DFT results

| Compound | Symmetry | System | measured | Method | Remark | Result |
|---|---|---|---|---|---|---|
| hafnium lead carbide (Hf2PbC) | P63/mmc, hexagonal | - | - | DFT (r2SCAN) | - | shear modulus 82 GPa; Young's modulus 205 GPa |
| Ni7Al3 | C2/m | - | - | DFT (r2SCAN) | - | density 7.37 g/cm³; energy above competing phases 22 meV/atom; cohesive energy 4.78 eV/atom; states at Fermi level 0.66 per eV per atom |
| bismuth tin sulfide (Bi2Sn2S5) | P-3m1, trigonal | - | - | r²SCAN+rVV10 | - | shear modulus 24 GPa; Young's modulus 61 GPa |
| PrFeCo4 intermetallic | P-6m2, hexagonal | - | - | DFT (r2SCAN) | 4f moments left out | net magnetic moment 1.51 μB per atom |
| platinum hafnium silicide (Pt2HfSi) | Pnma, orthorhombic | (201) facet | - | DFT (r2SCAN) | - | surface energy 1.76 J/m² |
| zirconium ruthenium phosphide (Zr5Ru19P12) | P-62m, hexagonal | - | - | DFT (PBEsol) | - | formation energy -0.88 eV per atom |
| L12 Ni3Ge | Pm-3m, cubic | - | formation enthalpy -0.303 eV/atom | DFT (r2SCAN) | - | formation energy -0.24 eV per atom |
| SrRu2O6 | P-31m | - | - | DFT (r2SCAN) | - | volume 13.8 Å³ per atom |